Calculations on Hf3Mo2Au in P4/mmm with DFT (r2SCAN) yield an avg. Bader vol. (Hf) of 14.7 Å³, an avg. Bader vol. (Mo) of 21.5 Å³ and an avg. Bader vol. (Au) of 24.2 Å³.
With r2SCAN+rVV10, we obtain for Tl2Ag2NpSe4 in C2/m an avg. Bader vol. (Tl) of 29.9 Å³, an avg. Bader vol. (Ag) of 19.1 Å³, an avg. Bader vol. (Np) of 20.1 Å³ and an avg. Bader vol. (Se) of 29.3 Å³.
With DFT (r2SCAN), we obtain for Rh2ZnAl in Fm-3m an avg. Bader vol. (Rh) of 18.6 Å³, an avg. Bader vol. (Zn) of 10.2 Å³ and an avg. Bader vol. (Al) of 5.3 Å³.
With DFT (r2SCAN), we obtain for Sc2NiZn in P4/mmm an avg. Bader vol. (Sc) of 11.5 Å³, an avg. Bader vol. (Ni) of 21.9 Å³ and an avg. Bader vol. (Zn) of 23.0 Å³.